Calculated properties

aqueous [Ge(C3H2O4)2(OH)2]²⁻, octahedral, singlet, ligand bound by 4 carboxyl O; ligand, in any protonation state: malonate | ωB97M-V/SMD//B3LYP-D4 with no outer waters | lowest Wiberg bond order from Ge to the ligand's carboxyl O: 0.46 | highest Wiberg bond order from Ge to the ligand's carboxyl O: 0.47 | Wiberg bond order from Ge to hydroxide: 0.65
H-covered 3C-SiC(001)-2×1, reaction SiCl2(g) + H* → SiHCl2* (insertion in a surface bond) at a surface Si atom, 1.52 nm² cell | rev-vdW-DF2//r2SCAN+rVV10 (remark: not checked against measurements) | adsorption energy before reaction (negative if bound): -0.39 eV | reaction energy (from the separated reactants to the product): -1.43 eV
gas-phase oxidative addition of SiH$_{2}$Cl$_{2}$ to [Ir(acac)(cod)] to give [IrH(SiHCl$_{2}$)(acac)(cod)], acac: acetylacetonate, cod: 1,5-cyclooctadiene | PBE0-D3(BJ)//ωB97X-D3(BJ) (remark: the same calculation in ωB97M-V missed its lab check on activation energies) | activation enthalpy at 298 K (from separated reactants, singlet path): -2.3 kJ/mol
cubic Y$_{2}$O$_{3}$ [#206], Al on the Y site paired with Al on the Y site, charge -1, spin 1/2, on the Y site with 6 O at a mean 2.28 Å and the Y site with 6 O at a mean 2.28 Å, about C1 symmetry, nucleus: Al with 4 O at 1.81 to 1.89 Å, part of the defect, 6.27 Å from the atom with the most spin | DD-PBE0 on HSE06 geometries (remark: the isotropic part lacks core polarization) | isotropic ²⁷Al hyperfine coupling a: 0.34 MHz | axial ²⁷Al hyperfine coupling b (A∥ = a + 2b): 0.05 MHz
Ge(100)-(2×1):I with one I on each dimer atom, etch step (*Ge)2(*GeI)GeI + HF(g) → (*Ge)2(*GeI)GeF + HI(g) (HF replacing I), cell area 1.28 nm² | rev-vdW-DF2//r2SCAN+rVV10 (remark: not checked against measurements) | adsorption energy before reaction (negative if bound): -0.17 eV | reaction energy (from the separated reactants to the separated products): 0.49 eV | reaction energy (from the separated reactants to the adsorbed products, before desorption): 0.18 eV | desorption energy of the gaseous product: 0.31 eV
alpha-Al2O3 [R-3c], Cr on Al's site, charge -1, spin 2, about C1 symmetry | DD-PBE0 on HSE06 geometries | net spin on all the Al atoms: 0.03 electrons | net spin on all the Cr atoms: 3.65 electrons | net spin on all the O atoms: 0.32 electrons
H interstitial in amorphous In-Ga-Mg-O (In:Ga:Mg = 1:1:1), q = 0, H–In = 2.24 Å, nearest O at 2.14 Å from H | r²SCAN (remark: a learned potential made the glass) | Bader charge of H: -0.07 e
amorphous SiOₓ with x = 1.5 (modelled as Si44O66), reaction Si-O + NH3 → Si-NH2 + H-O of one molecule with one Si-O bond, at one 1.61 Å bond picked as typical, with the attacked Si bonded to 4 O, and the leaving O to 2 Si at an angle of 165° to the bond | r2SCAN on r2SCAN+rVV10 geometries (remark: barely checked against measurements; the glass is a bond-switching model; probably about 0.2 eV too low, to judge by coupled cluster on molecules) | transition-state energy (relative to the free gas and the empty glass): 2.23 eV
an N vacancy with added OH near the interface of Si3N4 on the polar faces of GaN, 1.4 Å into the GaN from interface 1, the Ga face, (0001), of GaN against Si3N4 | HSE06 (remark: one site in one model; the passivant doesn't stay bonded at the defect; includes a wider rearrangement of the stack; not checked against measurements) | binding energy (positive if bound) relative to a free OH radical (charge +2 before and after): 5.67 eV | binding energy (positive if bound) relative to a free OH radical (charge +1 before and after): 3.07 eV | binding energy (positive if bound) relative to a free OH radical (Fermi level at the VBM of GaN): 5.14 eV | binding energy (positive if bound) relative to a free OH radical (Fermi level at mid-gap of GaN): 4.43 eV
S-containing N vacancy near the interface of a SiO$_{2}$ layer on Si$_{3}$N$_{4}$, d$_{int}$ = 1.1 Å (in a-SiO$_{2}$, from interface #1) | TASK (remark: one site in one model; the same calculation in HSE06 missed its lab check) | transition level above valence band of amorphous Si3N4 (+1/-1): 2.37 eV
cleavage of the Cd–S bond by HF in water for the Cd(OH)(H$_{2}$O)$_{2}$-SH cluster model of CdS, microsolvated by 3 extra waters, 1 mol/L etchant, metal binds the entering ligand first | ωB97M-V/SMD//B3LYP-D4 (remark: this method missed its lab check; includes the metal's uptake of water; the metal may hold too few waters) | Gibbs energy of the reactant complex relative to the separated reactants (25 °C): -41.2 kJ/mol | Gibbs energy of the first transition state relative to the separated reactants (Cd-F forms, 25 °C): -29.0 kJ/mol | Gibbs energy of the intermediate relative to the separated reactants (with the bond whole and a new group other than water on the metal, 25 °C): -39.5 kJ/mol | Gibbs energy of the second transition state relative to the separated reactants (Cd-S breaks, 25 °C): 22.8 kJ/mol | Gibbs energy of the product complex relative to the separated reactants (25 °C): 11.9 kJ/mol
Ag diffusion along the (11-21)[1-100] symmetric tilt grain boundary in hcp Ru | PBEsol (remark: the same calculation in r2SCAN missed its lab check) | activation energy including any defect formation (along [1-100]): 3.45 eV | activation energy including any defect formation (along [11-2-6]): 3.45 eV | activation energy in the easiest direction minus the bulk's: -1.66 eV | activation energy in the easiest direction minus the bulk's, plus the segregation energy: -2.13 eV
Al(CH$_{3}$)$_{3}$* + CuI* -> Al(CH$_{3}$)$_{3}$I* + Cu* on Al/Cu-terminated θ CuAl$_{2}$ (101) | RPBE//rev-vdW-DF2 (remark: the surface itself rearranges; no saddle was found on the path; further bonds break past the saddle) | energy of the proposed path's top above the separately adsorbed reactants: 0.36 eV
gaseous hydroxytrimethylsilane (SiMe3(OH)), C atom (bonded to 3 H and Si; one of 3 alike), one molecule in free space | CCSD(T) with a fixed core hole on r2SCAN+rVV10 geometries | core-level C 1s binding-energy shift (relative to C bonded to 4 H in gaseous CH4): -0.96 eV
Ni$_{2}$Al$_{3}$ [#164], Si diffusion by exchange with a vacancy, substitutional on the Ni site, paired with V_Ni | r²SCAN (remark: not checked against measurements) | solute-vacancy binding energy (positive if they attract): 0.20 eV
substitutional F on the O site in amorphous In-Ga-O (In:Ga = 1:1), O site, first coordination shell in the undefected structure: 2 Ga (1.84, 1.84 Å) + 1 In (2.18 Å) | HISS (remark: a learned potential made the glass; not checked against measurements; one site in one model; one of its charges may have a lower form; includes a lasting rearrangement of the glass) | transition level below conduction band (+1/-1): -0.41 eV